Computed values

formula	system	theory	remark	result
corundum (Al2O3)	oxygen-oxygen pair (O_{i}–O_{i}), charge +2, C1 symmetry, local vibrational mode: the highest of 2, mainly a stretch of O-O	r²SCAN	its lab check passed, but had no case like this	harmonic isotopic frequency shift on replacing ¹⁶O with ¹⁸O at both O sites of the defect -31.3 cm⁻¹; isotopic shift in harmonic frequency on substituting ¹⁸O for ¹⁶O at a site 1.34 Å from the defect's O -32.1 cm⁻¹
GaAs	palladium on the gallium site (Pd_{Ga}), defect charge of -1	r2SCAN + T-matrix	not checked against measurements; the defect's scattering is probably a little low; a charged defect's resonance can depend on the cell's size; rough, as its electronic state depends on the k-points; rough, as an atom is too loosely held to be harmonic; sensitive to a small gap between the defect's levels	minimum resonant phonon-scattering frequency, sharp or broad, from the phase shifts δ(ω) 1.0 THz